| compound | symmetry | case | functional | remark | result |
|---|---|---|---|---|---|
| BaLaAuSeS2 | Cmcm | Au vacancy defect | HSE06 | further charges may be stable | trap level E_t − E_v (0/-1) 0.04 eV; trap depth E_c − E_t (0/-1) 2.39 eV |
| BaSr2(AsO4)2 | R-3m | O vacancy defect, site 18h at 0.16 0.84 0.56 | HSE06 | further charges may be stable; The perfect crystal gains by a distortion that a defect or a carrier set off in another calculation, so it is probably unstable at 0 K, and these numbers are for the undistorted form | trap level E_t − E_v (+2/0) 2.56 eV; trap depth E_c − E_t (+2/0) 3.54 eV |
| La2SiO5 | C2/c | O vacancy defect, site 8f at 0.02 0.09 0.89 | DD-RSH-CAM | further charges may be stable | trap level E_t − E_v (-1/-2) 7.34 eV; trap depth E_c − E_t (-1/-2) 0.57 eV |
| YCuSe2 | C2/m | interstitial Se | HSE06 | further charges may be stable | trap level E_t − E_v (0/-1) 1.72 eV; trap depth E_c − E_t (0/-1) 0.25 eV; trap level E_t − E_v (-1/-2) 1.89 eV; trap depth E_c − E_t (-1/-2) 0.08 eV |
| ZB InP | - | substitutional Mg impurity at the In site complexed with a substitutional Mg impurity at the In site | HSE06 | the host may rearrange around Mg_In–Mg_In(0) | trap level E_t − E_v (0/-2) 0.10 eV; trap depth E_c − E_t (0/-2) 1.25 eV |
| AgSnO(PO4) | C2/c | substitutional N impurity at the O site, site 8f at 0.09 0.22 0.63 | HSE06 | - | trap level E_t − E_v (0/-1) 1.39 eV; trap depth E_c − E_t (0/-1) 1.80 eV |
| K3NaTh2O6 | C2/c | Th antisite on the Na site | HSE06 | further charges may be stable | trap level E_t − E_v (+3/+2) 4.26 eV; trap depth E_c − E_t (+3/+2) 1.01 eV; trap level E_t − E_v (+2/0) 4.82 eV; trap depth E_c − E_t (+2/0) 0.44 eV |
| C15H18N2O2S | P-1 | O vacancy defect, site 2i at 0.37 0.4 0.71 | r2SCAN+rVV10 with HSE06 band edges | - | trap level E_t − E_v (+1/0) 0.34 eV; trap depth E_c − E_t (+1/0) 3.60 eV |
| Ag2(NO3)Br | Pnma | substitutional F impurity at the O site, site 4c at 0.29 0.25 0.71 | HSE06 | further charges may be stable; By its imaginary polar vibration the perfect crystal would distort at 0 K, and these numbers are for the undistorted form | trap level E_t − E_v (+1/-1) 0.72 eV; trap depth E_c − E_t (+1/-1) 2.40 eV |
| cation-ordered wurtzite Zn3WN4 | - | W vacancy defect | HSE06 | further charges may be stable | trap level E_t − E_v (-1/-2) 3.24 eV; trap depth E_c − E_t (-1/-2) 0.60 eV |
| BaAu2SnS4 | C2221 | La on Ba's site | r2SCAN+rVV10 with HSE06 band edges | further charges may be stable | trap level E_t − E_v (+1/-1) 1.15 eV; trap depth E_c − E_t (+1/-1) 0.33 eV |
| LaHPo | P-6m2 | substitutional vanadium impurity at the La site | HSE06 | - | trap level E_t − E_v (+1/-1) 1.49 eV; trap depth E_c − E_t (+1/-1) 0.74 eV |
| polar orthorhombic HfO2 | Pca21 | substitutional Ta impurity at the Hf site complexed with a substitutional Y impurity at the Hf site | PBE0 | some electrons of Ta_Hf–Y_Hf(-5) may be the host's own; Ta_Hf–Y_Hf(-5) may not be converged; some electrons of Ta_Hf–Y_Hf(-6) may be the host's own; Ta_Hf–Y_Hf(-6) may not be converged | trap level E_t − E_v (-5/-6) 6.09 eV |
| Ba2In5P5 | Pnma | H interstitial defect | DD-RSH-CAM | - | trap level E_t − E_v (+1/-1) 0.19 eV; trap depth E_c − E_t (+1/-1) 0.64 eV |
| hexagonal GaN | - | substitutional Al impurity at the Ga site complexed with a Ga vacancy defect | r2SCAN | - | trap level E_t − E_v (+1/0) 0.02 eV; trap level E_t − E_v (0/-1) 0.94 eV; trap level E_t − E_v (-1/-2) 1.35 eV; trap level E_t − E_v (-2/-3) 1.74 eV |
| Sc3GaTe6 | Cmc21 | Te antisite on the Ga site | r2SCAN+rVV10 with HSE06 band edges | further charges may be stable | trap level E_t − E_v (+1/-1) 0.09 eV; trap depth E_c − E_t (+1/-1) 0.97 eV |